compound & space group & method & shear modulus of elasticity [GPa] & Young's modulus of elasticity [GPa] \\
\hline
RbLa$_5$O$_5$Te$_3$ & P4/nmm & r2SCAN & 29 & 72 \\